{"compound": "amorphous SiO₂ with a surface OH density of 4.1 nm⁻²", "system": "band of the O-C stretch of CH3 bonded to O (one mode per cell) at the reacting site after the step O-H* + SiMe3(OMe) → O-SiMe2(OMe)* + CH4, cell area 1.5 nm²", "method": "PBEsol", "remark": "one small patch, and a learned potential made the glass; the product may have lower forms", "mean bond distance of the stretching bonds [Å]": 1.432}